Simulation summary

amorphous SiO₂ with 4.1×10¹⁴ OH/cm², bis(ethylcyclopentadienyl)ruthenium adsorbed on a full inhibitor layer of benzoic acid (bound by PhCOOH + OH* → C7H5O2* + H2O; 3.4 per nm²), less one molecule per cell,, 1.45 nm² supercell
functional: ωB97M-V//r2SCAN+rVV10
remark: not checked against measurements; one patch of a glass that a learned potential made; the slab has a lower form
adsorption energy of the intact molecule, negative when bound: -1.41 eV